HSE predicts that the (1 0 0) surface plane of monoclinic Sn5Se5S [C2/m, no. 12] (18.3 Å thick film) has a DOS near EF (about ±0.2 eV) of 0.295 states/eV per atom.
GGA-PBEsol gives a (10-10) slab of ScCoGe (scandium cobalt germanide) (approximately 11 Å thick, indexed in the unit cell of the ordered structure) a DOS near EF (about ±0.2 eV) of 0.870 states/eV per atom.
WC gives the (1 0 0) surface plane of orthorhombic intermetallic Ca2AgIn [Pmma, no. 51] (10.5 Å thick film) (remark: doubtful) a DOS near EF (about ±0.2 eV) of 0.703 states/eV per atom.
r²SCAN gives the (0 0 1) surface plane of tetragonal intermetallic TiAl [I4_1/amd, no. 141] (10.9 Å thick film) a DOS near EF (about ±0.2 eV) of 0.675 states/eV per atom.
HSE gives the (0001) surface plane of rhombohedral intermetallic Ta2Mo3 [R-3m, no. 166] (9.3 Å thick film) a DOS near EF (about ±0.2 eV) of 0.820 states/eV per atom.
r²SCAN predicts that rhombohedral Ba2PdGe (barium palladium germanide) [R3m, no. 160] has a DOS near EF (about ±0.2 eV) of 0.525 states/eV per atom and a mean Fermi velocity ⟨vF⟩ of 3.432 10⁵ m/s.
r2SCAN+rVV10 predicts that the (001) surface of Ti2Au [I4/mmm] (5.6 Å film) has a DOS near EF (about ±0.2 eV) of 2.449 states/eV per atom.
r²SCAN gives a (111) slab of intermetallic Y2FeGa6 (approximately 15 Å thick, indexed in the unit cell of the ordered structure) a DOS near EF (about ±0.2 eV) of 0.311 states/eV per atom, a spin polarization near EF of -6.08 % and a largest atomic spin magnetic moment of 2.466 Bohr magnetons.
GGA-PBEsol predicts that the (0 1 0) surface plane of orthorhombic ZrMoSi (zirconium molybdenum silicide) [Pnma, no. 62] (5.2 Å thick film) has a DOS near EF (about ±0.2 eV) of 0.998 states/eV per atom.
HSE gives the (11-20) surface plane of hexagonal Hf2GeN [P6_3/mmc, no. 194] (6.4 Å thick film) (remark: doubtful) a DOS near EF (about ±0.2 eV) of 0.454 states/eV per atom.
GGA-PBEsol predicts that hexagonal intermetallic Y3RhAl3Sn2 [P-62m, no. 189] has a DOS near EF (about ±0.2 eV) of 0.270 states/eV per atom, a GH of 60.56 GPa, a Young's modulus (Voigt–Reuss–Hill average) of 147.9 GPa, a single-crystal elastic constant C11 of 145.3 GPa, a single-crystal elastic constant C12 of 48.08 GPa and a single-crystal elastic constant C13 of 61.49 GPa.
rev-vdW-DF2 predicts that a (110) slab of intermetallic Y2CuGa (approximately 7 Å thick, with In on the outermost Ga sites) (remark: doubtful) has a DOS near EF (about ±0.2 eV) of 0.671 states/eV per atom.
WC predicts that the (1 1 0) surface plane of tetragonal intermetallic Ru2RhPt [P4mm, no. 99] (3.8 Å thick film) has a DOS near EF (about ±0.2 eV) of 1.587 states/eV per atom.
HSE03 gives the (1 1 0) surface plane of tetragonal intermetallic MnCo5 [P4/mmm, no. 123] (5.2 Å thick film) a DOS near EF (about ±0.2 eV) of 0.209 states/eV per atom, a spin polarization near EF of -23.08 % and a largest atomic spin magnetic moment of 4.150 Bohr magnetons.
HISS+SOC gives TaIrCo [P63/mmc] a DOS near EF (about ±0.2 eV) of 0.391 states/eV per atom.
r²SCAN predicts that the (001) surface of Mg4In4Sn [I4/mmm] (4.4 Å film) has a DOS near EF (about ±0.2 eV) of 0.464 states/eV per atom.